{"formula": "NbCo2Cu", "sg": "No. 225", "case": "substitutional Ag on the Cu site (Ag_Cu), substitution level 1/8", "xc": "DFT (r2SCAN)", "substitution energy [eV]": 1.07}